First-principles data

amorphous In-Ga-Zn oxide (In:Ga:Zn = 2:1:2), Ga atom (bonded to 4 O; 3.87 Å from the defect) at an O vacancy (charge 0; the missing O was bonded to 1 In, 1 Ga and 1 Zn; nearest metals Ga at 1.5 Å, Zn at 1.6 Å, In at 2.2 Å, Zn at 3.3 Å and Zn at 3.4 Å) by r2SCAN (remark: not checked against measurements; a learned potential made the glass; with the core hole its sign may differ) → initial-state Ga 1s binding energy relative to the average for gallium in the defect-free film 0.18 eV, Ga 1s binding energy shift without final-state effects, relative to the same atom in the absence of the defect 0.02 eV
isolated slab with 5 metal-atom layers built from bulk P21/c Hf₀.₅Zr₀.₅O₂ in the (1̄11) orientation, Hf and Zr on alternating planes, each surface covered with 2 H₂O per 44 Å² cell by one-shot HSE06 on r²SCAN+rVV10 orbitals and geometries (remark: this method missed its lab check; sensitive to the arrangement of H; the k-mesh can miss a band edge) → bulk-based ionization potential (IP) of the surface with higher E_vac 7.33 eV, IE from the bulk valence band edge (lower-E_vac face) 7.28 eV
gaseous SiCl3(NiPr2) by PBE0-D3(BJ) → shortest Si-Cl distance, centre to ligand 2.037 Å, longest Si-Cl bond length, centre to ligand 2.050 Å, Si-L bond length (L bound through N) 1.680 Å, intrinsic atomic orbital (IAO) charge of the central Si atom 1.22 e, QTAIM atomic charge q(Si) at the central atom 3.01 e
anatase TiO2 (space group I41/amd), vanadium (V, which isn't a vacancy) on Ti's site, in its lowest form at each charge by HSE06 (remark: the supercell may bias an open shell's anisotropy; not checked against measurements) → biaxial strain coefficient of the formation energy, (001) plane, tensile strain positive, charge state q = 0 6 meV/%, rate of change of the formation energy with uniaxial-stress tensile strain along [100], q = 0, lowest value over orientations -18 meV/%, maximum ∂E_form/∂ε over orientations, uniaxial tension along [100] with lateral relaxation, charge state 0 23 meV/%